First-principles data

According to r²SCAN, MnPt (P4/mmm) (remark: without LO-TO splitting) has a highest optical phonon frequency at Γ of 218 cm⁻¹.